Simulation summary

| Crystal | Symmetry | Method | Result |
|---|---|---|---|
| Al2 Hg1 Se2 | No. 166 | vdW-DF3-opt2 | formation energy -0.55 eV/atom |
| CdSb-type ZnAs | - | r2SCAN+rVV10 | bulk modulus 76 GPa |
| Ta3Te2 | I4/mmm | r2SCAN+D4 | elongation of the equilibrium shape 1; flatness of the equilibrium shape 5.09; share of the equilibrium shape on its main form of face 70 %; mean surface energy of the equilibrium shape 0.43 J/m²; formation energy of a 5 nm particle -0.172 eV per atom; sphericity of the equilibrium shape 0.62 |
| Cu3Au-type Pt3Zn | - | HSE06 | calculated band gap 0.00 eV |